Calculations on HN(CH3)2 on Al/Cu-terminated η2-CuAl(001) (axis setting b < c < a) with RPBE//rev-vdW-DF2 (remark: the same calculation in rev-vdW-DF2 missed its lab check) yield an adsorption energy, with more negative values meaning stronger binding of -0.68 eV and a formation energy relative to CH4(g), NH3(g) and H2(g) of 1.51 eV.
With optB88-vdW//rev-vdW-DF2, we obtain for Al(C2H5)3 on the θ-CuAl2(101) surface terminated by Al and Cu (remark: the same calculation in rev-vdW-DF2 missed its lab check; some starts fell apart, so it may be short-lived) an adsorption energy, with more negative values meaning stronger binding of -1.23 eV and a formation energy relative to Al(s), CH4(g) and H2(g) of 2.97 eV.
Calculations on the SiH2I2 adsorbate on the CoSi(100) slab with mixed Co–Si termination and a pre-existing adlayer of 3.4 CH2CHCH2 units per nm² (1.17 nm² cell) with optB88-vdW//rev-vdW-DF2 (remark: the same calculation in rev-vdW-DF2 missed its lab check on clean surfaces; the layer rearranges into a higher form than its reference, and a lower one may exist; it may split as it lands) yield an adsorption energy, with more negative values meaning stronger binding of -1.43 eV.
Calculations on chd adsorbed on Ru(0001) precovered with 1.3 dmbd per nm² (1.59 nm² cell, chd: 1,3-cyclohexadiene, dmbd: 2,3-dimethylbutadiene) with r2SCAN+rVV10//rev-vdW-DF2 (remark: the same calculation in rev-vdW-DF2 missed its lab check on clean surfaces) yield an adsorption energy, with more negative values meaning stronger binding of -2.50 eV.
With r2SCAN+rVV10, we obtain for atomic N adsorbed on bare diamond(100), with symmetric dimers (2×1) (coverage 0.99 per nm²) (remark: this method missed its lab check) an Ead (negative values indicate attraction to the surface) of -3.90 eV and an energy of adsorption from half an isolated N2 molecule of 0.89 eV.
With r2SCAN+rVV10//rev-vdW-DF2, we obtain for Al(CH3)2Cl adsorbed on Al-terminated Al3Ta(110) precovered with 8.6 Cl per nm² (1.4 nm² cell) (remark: the same calculation in rev-vdW-DF2 missed its lab check on clean surfaces; the surface itself rearranges; an adsorbed state may be short-lived; the layer has a lower arrangement that the search missed; may include a further rebuilding of the surface) an adsorption energy, with more negative values meaning stronger binding of 0.43 eV and a ΔE_ads relative to the clean surface (positive = weaker adsorption) of 2.12 eV.
Calculations on NF3 adsorbed on the clean In0.5Ga0.5As(110) surface (coverage 0.69 per nm², intact) with rev-vdW-DF2//r2SCAN+rVV10 (remark: the same calculation in r2SCAN+rVV10 missed its lab check; the alloy is an ordered stand-in; at best metastable, as a reacted form is lower in r2SCAN+rVV10) yield an Ead (negative values indicate attraction to the surface) of -0.15 eV.
With rev-vdW-DF2//r2SCAN+rVV10, we obtain for B2H6 adsorbed on hydroxylated wurtzite ZnO(0001), with 5.6 bridging OH per nm² (coverage 0.92 per nm², intact) (remark: not checked against measurements; the slab has an unscreened polarization field; at best metastable, as a reacted form is lower in r2SCAN+rVV10) an Ead (negative values indicate attraction to the surface) of -0.30 eV.
Calculations on NH3 adsorbed on a (211) rhodium surface already carrying 1.7 ethylcyclopentadienyl ligands per square nanometer (1.78 nm² cell) with optB88-vdW//rev-vdW-DF2 (remark: the same calculation in rev-vdW-DF2 missed its lab check on clean surfaces) yield an adsorption energy, with more negative values meaning stronger binding of -0.99 eV.
With RPBE//rev-vdW-DF2, we obtain for SiH2Cl2 adsorbed on Si-terminated PtSi(011) (axes b < a < c) precovered with 3.8 CH2CHCH2 per nm² (1.58 nm² cell) (remark: the same calculation in rev-vdW-DF2 missed its lab check on clean surfaces) an adsorption energy, with more negative values meaning stronger binding of 0.29 eV and a ΔE_ads relative to the clean surface (positive = weaker adsorption) of 0.07 eV.
Calculations on Mo(CO)6 adsorbed on hydroxylated monoclinic HfO2(001), with 7.6 bridging OH per nm² (coverage 0.95 per nm², intact) with RPBE-D3//r2SCAN+rVV10 (remark: not checked against measurements) yield an Ead (negative values indicate attraction to the surface) of -0.63 eV.
With rev-vdW-DF2, we obtain for Si2Cl6 at Si-terminated MoSi2(112) (tetragonal polymorph) precovered by 8.1 CO per nm² (1.24 nm² cell) (remark: this method missed its lab check on clean surfaces; the surface itself rearranges; the layer rearranges into a lower form than its reference; an adsorbed state may be short-lived; the layer has a lower arrangement that the search missed; may include a further rebuilding of the surface) an adsorption energy, with more negative values meaning stronger binding of -0.52 eV and a ΔE_ads relative to the clean surface (positive = weaker adsorption) of 0.06 eV.
Calculations on SiH2(NEt2)2 adsorbed on bare GaAs(110) (coverage 0.55 per nm², intact) with r2SCAN+rVV10 (remark: this method missed its lab check) yield an Ead (negative values indicate attraction to the surface) of -1.05 eV.
Calculations on SiMe4 adsorbed on a free monolayer of WS2 (coverage 0.72 per nm², intact) with r2SCAN+rVV10 (remark: not checked against measurements) yield an Ead (negative values indicate attraction to the surface) of -0.34 eV.
Calculations on Sc(Me-amd)3 adsorbed on Al/Sc-terminated Al3Sc(111) precovered with 6.9 H per nm² (2.03 nm² cell, Me-amd: N,N'-dimethylacetamidinate) with optB88-vdW//rev-vdW-DF2 (remark: the same calculation in rev-vdW-DF2 missed its lab check on clean surfaces; the search may have missed a lower arrangement of the layer) yield an adsorption energy, with more negative values meaning stronger binding of -2.20 eV.
With RPBE-D3//r2SCAN+rVV10, we obtain for Sn(NMe2)4 adsorbed on bare bixbyite In2O3(111) (coverage 0.56 per nm², intact) (remark: not checked against measurements; a bond of the surface opens) an Ead (negative values indicate attraction to the surface) of -2.28 eV.
Calculations on adsorbed CH3 on Al-terminated RuAl(100) carrying 22.3 pre-adsorbed Ru per nm² (1.07 nm² cell) with r2SCAN+rVV10//rev-vdW-DF2 (remark: the same calculation in rev-vdW-DF2 missed its lab check on clean surfaces; the surface itself rearranges; the layer rearranges into a lower form than its reference; the layer is metastable) yield an adsorption energy, with more negative values meaning stronger binding of -2.59 eV and a ΔE_ads relative to the clean surface (positive = weaker adsorption) of -0.47 eV.
With rev-vdW-DF2, we obtain for AlH(CH3)2 surface species on a NiAl(100) slab with aluminum termination (remark: this method missed its lab check; some starts fell apart, so it may be short-lived) an adsorption energy, with more negative values meaning stronger binding of -2.17 eV and a formation energy relative to Al(s), CH4(g) and H2(g) of -0.38 eV.
With HSE06-D3//r2SCAN+rVV10, we obtain for GaEt3 adsorbed on bare Cu2O(111) (coverage 0.81 per nm², intact) (remark: not checked against measurements; partly dissociated, with a bond stretched by over 18%; at best metastable, as a reacted form is lower in r2SCAN+rVV10) an Ead (negative values indicate attraction to the surface) of -2.22 eV.
With ωB97M-V//r2SCAN+rVV10, we obtain for MeOH adsorbed on bare monoclinic ZrO2(001) (coverage 0.93 per nm², intact) (remark: the surface is metastable, as it has a lower form; at best metastable, as a reacted form is lower in r2SCAN+rVV10) an Ead (negative values indicate attraction to the surface) of -1.71 eV.
Calculations on N2H4 on the bare aluminum (111) surface (coverage 0.91 per nm², intact) with r2SCAN+rVV10 (remark: this method missed its lab check) yield an Ead (negative values indicate attraction to the surface) of -0.93 eV.
With rev-vdW-DF2//r2SCAN+rVV10, we obtain for SiH2Cl2 adsorbed on InP(100)-(2×2), ending in P dimers with one H each (coverage 0.72 per nm², intact) (remark: not checked against measurements; at best metastable, as a reacted form is lower in r2SCAN+rVV10) an Ead (negative values indicate attraction to the surface) of -0.43 eV.
With optB88-vdW//rev-vdW-DF2, we obtain for SiH3CH3(ads) on CoSi2(111) (Si-term., 3.6 CO/nm² preadsorbed) (1.12 nm² cell) (remark: the same calculation in rev-vdW-DF2 missed its lab check on clean surfaces) an adsorption energy, with more negative values meaning stronger binding of -0.46 eV and a ΔE_ads relative to the clean surface (positive = weaker adsorption) of -0.11 eV.
Calculations on AlH(CH3)2 adsorbed on Al/Ir-terminated IrAl(110) precovered with 2.9 PF3 per nm² (1.02 nm² cell) with rev-vdW-DF2 (remark: this method missed its lab check on clean surfaces; a bond is so stretched that an adsorbate may be little more than its pieces) yield an adsorption energy, with more negative values meaning stronger binding of -2.65 eV.
With rev-vdW-DF2//r2SCAN+rVV10, we obtain for ZrCl4 on Ge(111) terminated by one H atom per surface Ge atom (coverage 0.80 per nm², intact) (remark: not checked against measurements) an Ead (negative values indicate attraction to the surface) of -0.39 eV.
Calculations on Ir(EtCp)(chd) adsorbed on Ir(211) precovered with 7.7 CO per nm² (1.82 nm² cell, chd: 1,3-cyclohexadiene) with RPBE//rev-vdW-DF2 (remark: the same calculation in rev-vdW-DF2 missed its lab check on clean surfaces; an adsorbate's ring lies on the surface, and has nearly left its metal) yield an adsorption energy, with more negative values meaning stronger binding of 2.79 eV and a ΔE_ads relative to the clean surface (positive = weaker adsorption) of 4.71 eV.
Calculations on HCOOH adsorbed on Mo(321) with a precoverage of 2.7 CH2CHCH2 nm⁻² (1.11 nm² cell) with RPBE//rev-vdW-DF2 (remark: the same calculation in rev-vdW-DF2 missed its lab check on clean surfaces) yield an adsorption energy, with more negative values meaning stronger binding of -0.40 eV and a ΔE_ads relative to the clean surface (positive = weaker adsorption) of 0.67 eV.
With rev-vdW-DF2, we obtain for CH3 adsorbed on Si-terminated MnP-type RhSi(011) (axes b < a < c) precovered with 20.2 Rh per nm² (1.58 nm² cell) (remark: this method missed its lab check on clean surfaces) an adsorption energy, with more negative values meaning stronger binding of -2.32 eV and a ΔE_ads relative to the clean surface (positive = weaker adsorption) of 0.32 eV.
Calculations on acetylacetone (enol) adsorbed on bare tetragonal SrTiO3(001), TiO2-ended (coverage 0.83 per nm², intact) with RPBE-D3//r2SCAN+rVV10 (remark: the real surface's reconstruction is left out; at best metastable, as a reacted form is lower in r2SCAN+rVV10) yield an Ead (negative values indicate attraction to the surface) of -1.10 eV.
Calculations on RuCp2 adsorbed on AlN(0001), with OH on three in four of the top Al atoms and H2O on the rest (coverage 1.00 per nm², intact) with ωB97M-V//r2SCAN+rVV10 (remark: not checked against measurements; the slab has an unscreened polarization field; the surface is metastable, as it has a lower form; a bond of the surface opens) yield an Ead (negative values indicate attraction to the surface) of -0.63 eV.
Calculations on Sn(NMe2)4 adsorbed on GaN(0001), with OH on three in four of the top Ga atoms and H2O on the rest (coverage 0.95 per nm², intact) with ωB97M-V//r2SCAN+rVV10 (remark: not checked against measurements; the slab has an unscreened polarization field; the surface is metastable, as it has a lower form) yield an Ead (negative values indicate attraction to the surface) of -1.01 eV.
With RPBE//rev-vdW-DF2, we obtain for an adsorbed Cl atom on the Si-terminated Mo3Si(110) surface precovered with 11.8 N atoms/nm² (1.35 nm² cell) (remark: the same calculation in rev-vdW-DF2 missed its lab check on clean surfaces; the surface itself rearranges; the layer rearranges into a higher form than its reference, and a lower one may exist; the layer has a lower arrangement that the search missed; may include a further rebuilding of the surface) an adsorption energy, with more negative values meaning stronger binding of -3.79 eV and a ΔE_ads relative to the clean surface (positive = weaker adsorption) of -0.91 eV.